Simulation summary

Task: estimate the r²SCAN result for RuP₃ [Im3̄, no. 204].
Answer: energy of formation -0.43 eV per atom

Q: What does r²SCAN give for Al₇MgCu₂₄S₃₂ [Cmm2, no. 35]?
A: The energy of formation is -0.63 eV per atom.